Calculated properties

DFT (PBEsol) run on CaMg2P2 (space group #164) finished: K0 = 60 GPa
DFT (PBEsol) run on Cd2HgSSe2 (space group #36) finished: K0 = 54 GPa